DFT results

- AgHg₂AlS₄ (space group I-42m): r²SCAN density 5.86 g cm⁻³, energy above the lowest-energy combination of other phases 22 meV atom⁻¹, cohesive energy 2.96 eV/atom
- Heusler Ru2TiGa (space group Fm-3m): r²SCAN density 9.54 g cm⁻³, energy above the lowest-energy combination of other phases -15 meV atom⁻¹, cohesive energy 5.70 eV/atom, DOS(E_F) 0.79 per eV per atom
- beta′-CuZn: r²SCAN density 8.61 g cm⁻³, energy above the lowest-energy combination of other phases 2 meV atom⁻¹, cohesive energy 2.79 eV/atom, DOS(E_F) 0.23 per eV per atom; vs experimental value: density 8.32 g/cm³ (zhanghengite, calculated from X-ray cell)
- Bi₇CuV₈O₃₂ (space group P1): r²SCAN density 6.39 g cm⁻³, energy above the lowest-energy combination of other phases 47 meV atom⁻¹, cohesive energy 5.11 eV/atom
- NbMn2Ni9 (space group P4/mmm): r²SCAN density 8.78 g cm⁻³, energy above the lowest-energy combination of other phases 15 meV atom⁻¹, cohesive energy 4.78 eV/atom, DOS(E_F) 0.52 per eV per atom
- Gd₃Al₂ (space group P4₂/mnm): r²SCAN density 6.58 g cm⁻³, energy above the lowest-energy combination of other phases -45 meV atom⁻¹, cohesive energy 4.26 eV/atom, DOS(E_F) 0.52 per eV per atom; vs experimental value: Gd3Al2 (phase not stated): density 6.549 g/cm³ (X-ray density)
- Ti₃MoC₃ (space group Cmcm): PBEsol density 5.94 g cm⁻³, energy above the lowest-energy combination of other phases 57 meV atom⁻¹, DOS(E_F) 0.35 per eV per atom
- Cu4SnGe (space group P-6m2): r²SCAN density 8.49 g cm⁻³, energy above the lowest-energy combination of other phases 214 meV atom⁻¹, cohesive energy 3.57 eV/atom, DOS(E_F) 0.29 per eV per atom
- Y₆Se₂S₃ (space group C2/m): r²SCAN density 5.01 g cm⁻³, energy above the lowest-energy combination of other phases 14 meV atom⁻¹, cohesive energy 5.48 eV/atom, DOS(E_F) 0.40 per eV per atom
- Ca₂Pt₂Al (space group C2/c): r²SCAN density 7.75 g cm⁻³, energy above the lowest-energy combination of other phases -56 meV atom⁻¹, cohesive energy 4.91 eV/atom, DOS(E_F) 0.33 per eV per atom
- Sr₂Ir₃O₈ (space group R-3m): r²SCAN density 7.98 g cm⁻³, energy above the lowest-energy combination of other phases 45 meV atom⁻¹, cohesive energy 5.26 eV/atom, DOS(E_F) 0.40 per eV per atom
- Sb₂POF₁₃ (space group P2₁/c): r2SCAN+rVV10 density 3.60 g cm⁻³, energy above the lowest-energy combination of other phases -2 meV atom⁻¹, cohesive energy 3.92 eV/atom